Calculated properties

According to r2SCAN and HSE06, Ba3Er2Cu2PtO10 in C2/m has a position of the strongest infrared absorption band of 569 cm-1, an absolute infrared intensity of the most intense band of 1860 km/mol, a sum of IR intensities of 10914 km/mol and an ωLO,max of 668 cm-1.